Calculated properties

| compound | space group | system | method | remark | result |
|---|---|---|---|---|---|
| trigonal W2C | P-31m, #162 | F at a vacancy trap on the C sublattice, lowest-energy V_C site, F coordination: 6 W + 1 C, incl. E_f(V_C), μ_F from HF with H2 released, μ_C from pure C | r2SCAN+rVV10 on rescaled r2SCAN geometries | not checked against measurements | E_sol (no ZPE) 2.68 eV; solution energy E_sol with r²SCAN ZPE 2.62 eV |
| cubic Ni3Si | Pm-3m, #221 | Sn interstitial (Sn_i) | r2SCAN meta-GGA | not checked against measurements; a lower, disordered structure isn't counted; it pushes an atom of Ni off its site | heat of solution of Sn from bulk tin 5.28 eV |
| zinc interstitial in amorphous MgSiO3 | - | q = +2 e, Fermi level in mid-gap, arithmetic mean over the global-minimum sites of the cells | HSE06 on r2SCAN geometries | not checked against measurements; a learned potential made the glass | solution energy relative to a free Zn atom -1.97 eV |
| tantalum interstitial in amorphous Al2O3 | - | q = +4 e, Fermi level in mid-gap, arithmetic mean over the global-minimum sites of the cells | PBEsol on r2SCAN geometries | not checked against measurements; a learned potential made the glass | heat of solution relative to bulk Ta 1.44 eV; solution energy relative to a free Ta atom -7.50 eV |
| TiAlN2 | I41/amd | C trapped at a vacancy of Ti, C next to 1 N, one Al atom moved from its own site to a site of Ti, host N displaced off the lattice sites, including the vacancy's formation, C taken from diamond, removed Ti referred to the pure element | PBEsol on rescaled r2SCAN geometries | not checked against measurements; a site further from the vacancy may bind it more | E_sol (no ZPE) 7.75 eV |
| tetragonal TiTaN2 | I41/amd, #141 | Ta-site Zn (Zn_Ta), alloy with an ordered atomic arrangement | r2SCAN meta-GGA | not checked against measurements | defect formation energy of dissolved Zn, chemical potentials fixed by bulk Zn and bulk Ta 1.75 eV |
| extra Ir atom in borosilicate glass with four B to 15 Si | - | q = +2 e, Fermi level in mid-gap, arithmetic mean over the global-minimum sites of the cells | PBEsol on r2SCAN geometries | not checked against measurements; the glass is a bond-switching model | heat of solution relative to bulk Ir 8.33 eV; solution energy relative to a free Ir atom -0.04 eV |
| Ta | Im-3m | Ga on Ta's site | PBEsol on r2SCAN geometries | not checked against measurements | heat of solution of Ga from bulk gallium -0.19 eV |
| hexagonal MoC | P-6m2, #187 | Ti interstitial (Ti_i) | RPBE on r2SCAN geometries | not checked against measurements; it pushes an atom of Mo off its site | heat of solution of Ti from bulk titanium 7.06 eV |
| calcium interstitial in amorphous TiO2 | - | q = +2 e, Fermi level in mid-gap, arithmetic mean over the global-minimum sites of the cells | DD-PBE0 on r2SCAN geometries | not checked against measurements; a learned potential made the glass | solution energy relative to a free Ca atom -8.39 eV |
| Mo3Al | Pm-3n | Ge on Mo's site | r2SCAN meta-GGA | not checked against measurements | defect formation energy of dissolved Ge, chemical potentials fixed by bulk Ge and bulk Mo 1.68 eV |
| interstitial Y in porous organosilicate glass (SiCOH) (methyl:Si ratio 2:3) | - | q = +1 e, Fermi level in mid-gap, arithmetic mean over the global-minimum sites of the cells | r2SCAN+rVV10 on r2SCAN geometries | not checked against measurements; the glass is a bond-switching model | heat of solution relative to bulk Y -1.09 eV; solution energy relative to a free Y atom -5.43 eV |
| orthorhombic MoN | Pnma, #62 | Mo-site Ir (Ir_Mo) | optB86b-vdW on r2SCAN geometries | not checked against measurements; the perfect host can distort, which makes this less sure | defect formation energy of dissolved Ir, chemical potentials fixed by bulk Ir and bulk Mo 3.29 eV |
| hexagonal NbSi2 | P6222, #180 | C at a vacancy trap on the Nb sublattice, C neighboring 4 Si, incl. Nb vacancy formation, μ_C from CH4 with H2 as product, μ_Nb from pure Nb | PBEsol on rescaled r2SCAN geometries | not checked against measurements | E_sol (no ZPE) 7.05 eV; solution energy E_sol with r²SCAN ZPE 6.49 eV |
| orthorhombic Ni2Si | Pnma, #62 | Ni-site W (W_Ni), most stable of the symmetry-inequivalent sites, chemical-potential limits from the pure elements or the onset of spontaneous vacancies, other compounds neglected | optB86b-vdW on r2SCAN geometries | not checked against measurements | dissolution energy of W from bulk W (Ni-rich) 1.45 eV; dissolution energy of W from bulk W (Si-rich) 0.64 eV |
| hexagonal Os | P63/mmc, #194 | substitutional Sb (Sb_Os) | RPBE on r2SCAN geometries | not checked against measurements | heat of solution of Sb from bulk antimony 2.41 eV |
| hexagonal VN | P-6m2, #187 | N-site Rh (Rh_N), chemical potentials bounded by the elemental phases or spontaneous vacancy formation, competing compounds not considered | optB86b-vdW on r2SCAN geometries | not checked against measurements; may not be converged with the cell's size | dissolution energy of Rh from bulk Rh (V-rich) 6.54 eV; dissolution energy of Rh from bulk Rh (N-rich) 9.27 eV |
| hexagonal Ti5Si3 | P63/mcm, #193 | C at a vacancy trap on the Ti sublattice, the lowest of the inequivalent Ti sites, C next to 5 Ti, including the vacancy's formation, C taken from diamond, removed Ti referred to the pure element | r2SCAN meta-GGA | not checked against measurements; a site further from the vacancy may bind it more | E_sol (no ZPE) 2.35 eV |
| cubic ZrN | Fm-3m, #225 | Zr-site Nb (Nb_Zr) | optB86b-vdW on r2SCAN geometries | not checked against measurements | defect formation energy of dissolved Nb, chemical potentials fixed by bulk Nb and bulk Zr 1.55 eV |
| iridium interstitial in amorphous Zn2SiO4 | - | q = -1 e, Fermi level in mid-gap, arithmetic mean over the global-minimum sites of the cells | PBEsol on r2SCAN geometries | not checked against measurements; a learned potential made the glass | heat of solution relative to bulk Ir 4.24 eV; solution energy relative to a free Ir atom -4.14 eV |
| an extra Ge atom in amorphous Ta2O5 | - | charge +2, Fermi level at mid-gap, mean over cells' lowest sites | HSE06 on r2SCAN geometries | not checked against measurements; a learned potential made the glass | solution energy relative to a free Ge atom -4.78 eV |
| cubic ZrC | Fm-3m, #225 | Zr-site Zn (Zn_Zr) | PBEsol on r2SCAN geometries | not checked against measurements | defect formation energy of dissolved Zn, chemical potentials fixed by bulk Zn and bulk Zr 6.59 eV |
| Ti2AlC | P63/mmc | Cr on Ti's site | RPBE on r2SCAN geometries | not checked against measurements | defect formation energy of dissolved Cr, chemical potentials fixed by bulk Cr and bulk Ti 1.22 eV |
| orthorhombic TiSi2 | Cmcm, #63 | Ti-site Sc (Sc_Ti), chemical potentials bounded by the elemental phases or spontaneous vacancy formation, competing compounds not considered | r2SCAN meta-GGA | not checked against measurements | dissolution energy of Sc from bulk Sc (Ti-rich) -0.04 eV; dissolution energy of Sc from bulk Sc (Si-rich) -1.45 eV |